Simulation summary

Compound & System & Theory & Remark & Gibbs energy of the reactant complex relative to the separated reactants (25 °C) [kJ/mol] & Gibbs energy of the first transition state relative to the separated reactants (Ta-O forms, 25 °C) [kJ/mol] & Gibbs energy of the first intermediate relative to the separated reactants (with the bond whole and a new group other than water on the metal, 25 °C) [kJ/mol] & Gibbs energy of the second transition state relative to the separated reactants (2 H transfers, 25 °C) [kJ/mol] & Gibbs energy of the second intermediate relative to the separated reactants (with the bond whole and a new group other than water on the metal, 25 °C) [kJ/mol] & Gibbs energy of the third transition state relative to the separated reactants (Ta-O breaks, 25 °C) [kJ/mol] \\
\hline
the aqueous cleavage of the Ta-O bond of TaO(OH)2-OTaO(OH)2 (a cluster model of Ta2O5) by H3PO4 & 3 further explicit waters, etchant at 1 mol/L, a path on which the metal first binds the new group & ωB97M-V/SMD//B3LYP-D4 & this method missed its lab check; includes the metal's uptake of water; the metal may hold too few waters; forms with a further bridge, which can be much lower, were left out & -79.6 & -63.6 & -107.2 & -69.0 & -106.9 & -63.4 \\